Task: estimate the HSE06 result for CsCrH₄ in C2/m.
Answer: calculated E_gap 2.6 eV